{"compound": "NV (charge state −1) in diamond with a C-13 isotope fraction of 2.4% under an applied strain of (+1.5, +1.5, 0)%", "method": "PBE (216 sites) and PyCCE", "contact coupling a of ¹³C at C1 [MHz]": 112, "nuclear memories per centre": 0.855, "Ramsey time T2* [µs]": 0.581}